First-principles data

Al(CH₃CH(CH₂)CH₃)I* → AlI* + CH₃CH(CH₂)CH₃* on the Al-terminated Al₃Ti(110) surface | harmonic transition-state theory on RPBE//rev-vdW-DF2 | base-10 logarithm of the forward reaction rate constant in s⁻¹ at 200 °C: 6.4 | base-10 logarithm of the forward reaction rate constant in s⁻¹ at 300 °C: 7.4 | base-10 logarithm of the forward reaction rate constant in s⁻¹ at 400 °C: 8.2 | log10 k_b (s⁻¹ per site, unit coverages) at 300 °C: 10.4
amorphous Si₃N₄ with 4.3×10¹⁴ cm⁻² NH₂ and 4.3×10¹⁴ cm⁻² NH, reaction N-H* + HfCpCl3 → N-Hf(C5H5)Cl2* + HCl (HfCpCl3 = trichloro(cyclopentadienyl)hafnium), 1.16 nm² cell | ωB97M-V//r²SCAN+rVV10 (remark: not checked against measurements; its edge-sharing tetrahedra may be unusually reactive; one patch of a glass that a learned potential made; the adsorbed by-product has given its proton to another atom; the slab has a lower form) | E(adsorbed products) − E(separated reactants): -1.04 eV | desorption energy of the gaseous by-product: 0.63 eV
an isolated pair of neutral Se and Pt atoms, lowest electronic state found, relative to the separate atoms | scalar-relativistic Hartree-Fock (remark: not checked against measurements) | E_int at R = 0.8 Å: 557.0 eV | E_int at R = 0.9 Å: 344.8 eV | E_int at R = 1 Å: 215.7 eV
B4 AlN with 2.08% cation deficiency and 2.08% nitrogen deficiency in the form of charge-compensating vacancies, stress-free, Al47N47 cell | DFT-PBEsol (remark: the same calculation in r2SCAN+rVV10 missed its lab check) | electromechanical coupling factor kt²: 8.2 %
clean Ge(001) 2×1, reaction GeH4(g) → GeH3* + H* (dissociative adsorption; GeH3 goes to the Ge atom and H to the Ga atom) at the two atoms of one dimer (bare Ge and bare Ga), 2.56 nm² cell | transition-state theory on rev-vdW-DF2//r²SCAN+rVV10 (remark: r2SCAN+rVV10 missed its lab check on barriers; a lower path may exist) | common logarithm of the barrier-crossing frequency per free site, in s⁻¹, from the gas at 1 Torr and 300 °C: -1.9 | common logarithm of the barrier-crossing frequency per free site, in s⁻¹, from the gas at 1 Torr and 400 °C: -1.1 | common logarithm of the barrier-crossing frequency per free site, in s⁻¹, from the gas at 1 Torr and 500 °C: -0.5 | lg(k/s⁻¹), adsorbed state → TS, at 300 °C: 4.7 | lg(k/s⁻¹), adsorbed state → TS, at 400 °C: 5.8 | lg(k/s⁻¹), adsorbed state → TS, at 500 °C: 6.6
ZrO₂:Ce (Pca2₁, Ce on 3.12% of cation sites), stress-free, one quasi-random Zr31CeO64 cell | DFT (LDA) (remark: not checked against measurements) | bulk modulus (Voigt–Reuss–Hill average): 224 GPa | Hill-averaged shear modulus: 108 GPa
Al(CH3CH(CH2)CH3)2Cp adsorbed on Al-terminated Al3Ta(110) | optB88-vdW//rev-vdW-DF2 (remark: the same calculation in rev-vdW-DF2 missed its lab check; some starts fell apart, so it may be short-lived) | energy of formation from gaseous Al(CH₃CH(CH₂)CH₃)2Cp: -1.14 eV | formation energy (reference species: Al(s), CH₄(g), H₂(g)): 9.52 eV
Ti(NH)F₃(a) → TiNF₃(a) + H(a) on TiN(100)-N/Ti | harmonic transition-state theory on r²SCAN+rVV10//rev-vdW-DF2 (remark: the same calculation in rev-vdW-DF2 missed its lab check on barriers) | base-10 logarithm of the forward reaction rate constant in s⁻¹ at 200 °C: -2.0 | base-10 logarithm of the forward reaction rate constant in s⁻¹ at 300 °C: 0.5 | base-10 logarithm of the forward reaction rate constant in s⁻¹ at 400 °C: 2.3 | log10 k_b (s⁻¹ per site, unit coverages) at 300 °C: 6.7